Simulation summary

When Cr5O12 (space group Fmm2) is calculated with r2SCAN+rVV10, the ΔE<sub>f</sub> is -1.94 eV/atom. In experiments on Cr5O12 (Pbcn), the formation enthalpy is -2935.1 kJ/mol (298 K).
When NBT (space group R3) is calculated with r²SCAN, the mass density is 5.99 g/cc, the energy relative to the most stable decomposition products is 12 meV/atom and the cohesive energy E<sub>c</sub> is 5.62 eV/atom. In the lab, Na0.5Bi0.5TiO3 (alloy, rhombohedral perovskite, R3c) shows a density of 6.01 g/cm³ (ceramic, X-ray density, powder XRD Rietveld).
We ran r²SCAN on Al2SiCN2 (space group Cmc21) and found that its net magnetization is 0.00 μ_B/atom.
When Cs<sub>2</sub>NbSn<sub>5</sub> (space group Cmcm) is calculated with r²SCAN, the mass density is 4.63 g/cc, the cohesive energy E<sub>c</sub> is 3.21 eV/atom and the electronic density of states at the Fermi level N(E<sub>F</sub>) is 0.583 per eV per atom.
We ran r²SCAN on Re3Co (space group P63/mmc) and found that its maximum local magnetic moment is 0.83 μ_B, its magnetisation μ<sub>0M</sub> is 0.15 T, its absolute value of the spin polarization at E<sub>F</sub> is 42 % and its lowest energy among non-FM spin configurations, referenced to FM is 10.4 meV per magnetic atom.
When nickel subsulphide (space group R32) is calculated with r²SCAN, the ΔE<sub>f</sub> is -0.43 eV/atom. Measurements on Ni3S2 (R32) find a formation enthalpy of -203 kJ/mol (trigonal, 298 K).
When Nd3Ru4Os2P6 (space group I4/mmm) is calculated with r²SCAN, the V/N is 16.6 A^3/atom.
When Nb<sub>2</sub>FeSi<sub>2</sub> (space group P4/mbm) is calculated with r²SCAN, the ΔE<sub>f</sub> is -0.53 eV/atom.
When Y<sub>6</sub>Se<sub>11</sub> (space group C222) is calculated with r²SCAN, the bulk modulus B<sub>0</sub> is 77 GPa.
We ran r2SCAN+rVV10 on NiBO<sub>3</sub> (space group R-3) and found that its maximum local magnetic moment is 1.52 μ_B, its magnetisation μ<sub>0M</sub> is 0.29 T and its lowest energy among non-FM spin configurations, referenced to FM is 10 meV per magnetic atom.
We ran GGA-PBE on ScMnSi (space group P-62m) and found that its maximum local magnetic moment is 2.18 μ_B, its magnetisation μ<sub>0M</sub> is 0.51 T, its absolute value of the spin polarization at E<sub>F</sub> is 32 % and its lowest energy among non-FM spin configurations, referenced to FM is 7 meV per magnetic atom.
We ran HSEsol on Li<sub>5</sub>Te<sub>2</sub>Br (space group Imm2) and found that its calculated E<sub>g</sub> (direct) is 3.02 eV, its mass density is 3.24 g/cc and its energy relative to the most stable decomposition products is 80 meV/atom.